Calculated properties

C14H18Br2At2N2 in P-1 / PBEsol (remark: doubtful: the cell isn't fully relaxed) / hole mass (harmonic mean over directions): 3.785 m_e